First-principles data

| crystal | symmetry | system | measured | method | remark | result |
|---|---|---|---|---|---|---|
| Na$_{2}$Rh | Fm$\bar{3}$m | at 3 GPa | - | TASK | doubtful: the run may have ended in a false, metastable or unconverged electronic or spin state | density of states within about 0.2 eV of the Fermi energy 1.332 states/eV per atom; avg. Fermi velocity v$_{F}$ 1.756 10⁵ m/s; maximum atom-resolved spin moment 0.006 μB |
| Ca3MgCu2 | P4/mmm | -1% biaxial strain in the (100) plane | - | HSE06 hybrid DFT | - | density of states within about 0.2 eV of the Fermi energy 0.690 states/eV per atom |
| RhRu | P4/nmm | - | - | DFT (PBEsol) | - | density of states within about 0.2 eV of the Fermi energy 1.039 states/eV per atom; avg. Fermi velocity v$_{F}$ 5.542 10⁵ m/s; free-carrier plasma energy averaged over all directions 9.000 eV; Drude plasma frequency for light polarized in the basal plane 9.424 eV; intraband plasma frequency ω$_{p}$ (E ∥ c) 8.084 eV; bulk resistivity × MFP, directional mean 4.088 10⁻¹⁶ Ω m² |
| CuGa$_{2}$Pd | P4/mmm | - | - | r2SCAN+D3(BJ)-ATM | - | density of states within about 0.2 eV of the Fermi energy 0.206 states/eV per atom; avg. Fermi velocity v$_{F}$ 11.45 10⁵ m/s |
| Al$_{4}$Co$_{2}$Mn | R$\bar{3}$m | - | - | LDA+SOC | not the ground state | density of states within about 0.2 eV of the Fermi energy 0.466 states/eV per atom; maximum atom-resolved spin moment 2.530 μB; max. abs. orbital moment on a single atom 0.028 μB |
| Nb4N2PAs | P-6m2 | - | - | TM | - | density of states within about 0.2 eV of the Fermi energy 0.496 states/eV per atom |
| SRO | I4/mcm | - | SrRuO3 (perovskite, Pnma): ordered moment = 1.4 μB (for Ru, neutron diffraction) | DFT (PBEsol) | - | density of states within about 0.2 eV of the Fermi energy 0.519 states/eV per atom; spin polarization near the Fermi level -17.13 %; maximum atom-resolved spin moment 0.965 μB |
| LaRhScSi$_{2}$ | I$\bar{4}$m2 | - | - | LAK | - | density of states within about 0.2 eV of the Fermi energy 0.465 states/eV per atom |